Q: What does r2SCAN+D3(BJ)-ATM give for TiMo7 (space group P4/mmm)?
A: The density of states within about 0.2 eV of the Fermi energy is 0.490 states/eV per atom.

Task: estimate the HSE06 hybrid DFT result for La2AuGe (space group Amm2).
Answer: density of states within about 0.2 eV of the Fermi energy 0.631 states/eV per atom, average electron speed at the Fermi level 3.141 10⁵ m/s, polycrystalline shear modulus in the Voigt-Reuss-Hill approximation 29.78 GPa, E_Hill 77.46 GPa, ν_VRH 0.301 and longitudinal sound speed in the polycrystalline material 3.580 km s⁻¹

Q: What does DFT (PBEsol) give for TaVMoP3 (space group Cm)?
A: The density of states within about 0.2 eV of the Fermi energy is 0.448 states/eV per atom, the polycrystalline shear modulus in the Voigt-Reuss-Hill approximation is 132.4 GPa, the E_Hill is 328.5 GPa, the intraband plasma frequency ωp (isotropic average) is 3.374 eV, the orientation-averaged ρλ product is 16.96 10⁻¹⁶ Ω m² and the ν_VRH is 0.241.

Q: What does DFT (PBEsol) give for TaNi6Ga (space group P4/mmm)?
A: The density of states within about 0.2 eV of the Fermi energy is 0.218 states/eV per atom.

Task: estimate the DFT-LDA result for Sr2MnO3 (space group Immm) (on the lattice of Sr2CuO3).
Answer: density of states within about 0.2 eV of the Fermi energy 0.196 states/eV per atom, degree of spin polarisation around EF -23.25 % and maximum spin magnetic moment on a single atom 3.025 μ_B

Task: estimate the HSE06 hybrid DFT result for TlInS (space group Cmcm) (-2.4% biaxial strain in the (001) plane).
Answer: density of states within about 0.2 eV of the Fermi energy 0.144 states/eV per atom, strain energy 7.749 meV atom⁻¹ and average of the two in-plane principal stresses (tension taken as positive) -1.876 GPa

Task: estimate the optB88-vdW result for Ti2IrNi3 (space group R-3m).
Answer: density of states within about 0.2 eV of the Fermi energy 1.244 states/eV per atom

Q: What does WC give for rutile VO2 (space group P42/mnm)?
A: The density of states within about 0.2 eV of the Fermi energy is 0.507 states/eV per atom, the degree of spin polarisation around EF is 91.48 % and the maximum spin magnetic moment on a single atom is 0.812 μ_B.

Task: estimate the DFT-LDA result for Pd5InSe (space group P4/mmm).
Answer: density of states within about 0.2 eV of the Fermi energy 0.507 states/eV per atom

Task: estimate the MS2 result for TiPdGe (space group P-62m).
Answer: density of states within about 0.2 eV of the Fermi energy 0.483 states/eV per atom

Task: estimate the DFT (PBEsol) result for ZrCu3S4 (space group P-43m) (remark: doubtful: the average over energy may be far from the value at the Fermi level itself, and can even change the other way).
Answer: density of states within about 0.2 eV of the Fermi energy 0.976 states/eV per atom

Q: What does HSE03 give for LaZnSi (space group I41md)?
A: The density of states within about 0.2 eV of the Fermi energy is 0.582 states/eV per atom.

Q: What does DFT (PBEsol) give for CaAgMgSi2 (space group I-4m2)?
A: The density of states within about 0.2 eV of the Fermi energy is 0.191 states/eV per atom.

Task: estimate the r2SCAN-L result for Sc2CuIn (space group P4/mmm) (at a pressure of 1 GPa).
Answer: density of states within about 0.2 eV of the Fermi energy 0.763 states/eV per atom and average electron speed at the Fermi level 3.268 10⁵ m/s

Task: estimate the DFT-LDA result for Bi2O2Te (space group I4/mmm) ((001) biaxial strain, ε = -1.6%).
Answer: density of states within about 0.2 eV of the Fermi energy 0.075 states/eV per atom

Task: estimate the DFT-LDA result for Y2MnCo2 (space group Immm).
Answer: density of states within about 0.2 eV of the Fermi energy 1.175 states/eV per atom, degree of spin polarisation around EF -11.99 % and maximum spin magnetic moment on a single atom 1.948 μ_B

Task: estimate the DFT (PBEsol) result for Ta2Ti2CN (space group Imm2).
Answer: density of states within about 0.2 eV of the Fermi energy 0.492 states/eV per atom, polycrystalline shear modulus in the Voigt-Reuss-Hill approximation 84.75 GPa, E_Hill 225.1 GPa, intraband plasma frequency ωp (isotropic average) 3.200 eV, orientation-averaged ρλ product 17.69 10⁻¹⁶ Ω m² and ν_VRH 0.328

Task: estimate the vdW-DF3-opt1 result for WCu4 (space group I4/m).
Answer: density of states within about 0.2 eV of the Fermi energy 0.713 states/eV per atom

Q: What does DFT-LDA give for AlZrZnSn (space group Pmmm)?
A: The density of states within about 0.2 eV of the Fermi energy is 0.472 states/eV per atom and the average electron speed at the Fermi level is 5.895 10⁵ m/s.

Q: What does r2SCAN+SOC give for NbRh2Zn (space group P4/mmm)?
A: The density of states within about 0.2 eV of the Fermi energy is 0.768 states/eV per atom and the average electron speed at the Fermi level is 4.831 10⁵ m/s.

Task: estimate the DFT-LDA result for Ba2ZnCuP2 (space group P-6m2).
Answer: density of states within about 0.2 eV of the Fermi energy 0.528 states/eV per atom and maximum spin magnetic moment on a single atom 0.000 μ_B

Task: estimate the DFT-LDA result for Pb2Si3C4Ge (space group I-4m2).
Answer: density of states within about 0.2 eV of the Fermi energy 0.109 states/eV per atom

Task: estimate the DFT (PBEsol) result for Pd2CuAs (space group Fm-3m).
Answer: density of states within about 0.2 eV of the Fermi energy 0.414 states/eV per atom, average electron speed at the Fermi level 6.431 10⁵ m/s, intraband plasma frequency ωp (isotropic average) 5.920 eV and orientation-averaged ρλ product 9.695 10⁻¹⁶ Ω m²

Task: estimate the DFT (PBEsol) result for Li3Au4Zn (space group P4/mmm).
Answer: density of states within about 0.2 eV of the Fermi energy 0.265 states/eV per atom

Q: What does mBEEF give for NbV2C (space group Cmcm)?
A: The density of states within about 0.2 eV of the Fermi energy is 0.472 states/eV per atom.

Q: What does r2SCAN+SOC give for Mn3Al (space group Fm-3m) (remark: not the ground state; doubtful)?
A: The density of states within about 0.2 eV of the Fermi energy is 0.855 states/eV per atom, the maximum spin magnetic moment on a single atom is 3.569 μ_B and the maximum absolute local orbital moment is 0.006 μ_B.

Task: estimate the HISS+SOC result for Ti2Cd (space group I4/mmm).
Answer: density of states within about 0.2 eV of the Fermi energy 0.283 states/eV per atom and average electron speed at the Fermi level 3.572 10⁵ m/s

Task: estimate the optB88-vdW result for Ba2As (space group I4/mmm).
Answer: density of states within about 0.2 eV of the Fermi energy 0.608 states/eV per atom

Q: What does rSCAN give for CGe2Si5 (space group P3m1) (shear strain of +2.25% between the [11-20] and [1-100] directions)?
A: The density of states within about 0.2 eV of the Fermi energy is 0.057 states/eV per atom.

Q: What does r2SCAN meta-GGA give for Zr2C (space group P-3m1)?
A: The density of states within about 0.2 eV of the Fermi energy is 0.606 states/eV per atom, the intraband plasma frequency ωp (isotropic average) is 3.398 eV, the in-plane Drude plasma frequency is 3.848 eV, the unscreened plasma frequency along c is 2.241 eV, the orientation-averaged ρλ product is 18.05 10⁻¹⁶ Ω m² and the basal-plane resistivity scaling figure of merit (ρ0λ) is 14.37 10⁻¹⁶ Ω m².

Task: estimate the DFT (PBEsol) result for SnV3C2Ge2 (space group Pmm2).
Answer: density of states within about 0.2 eV of the Fermi energy 0.829 states/eV per atom, degree of spin polarisation around EF 2.85 % and maximum spin magnetic moment on a single atom 0.842 μ_B

Q: What does DFT-LDA give for PdPtB2 (space group I-4m2) (at 4.5 GPa)?
A: The density of states within about 0.2 eV of the Fermi energy is 0.136 states/eV per atom.